Calculated properties

- YAlO3 (space group R32), N substituting for O (next to 2 Al and 2 Y), 16.7% N: mBJ calculated gap between filled and empty levels 2.932 eV
- TiSnTaS6 (space group R3): DFT-r2SCAN density of states within about 0.2 eV of the Fermi level 0.196 states/eV per atom
- Co1 Dy1 Si1(100) surface (space group #62), film thickness 3.5 Å: DFT-PBE work function 3.22 eV
- Ge3N4, (0001) film, about 8 Å thick: PBE0@PBE calculated smallest direct gap 2.581 eV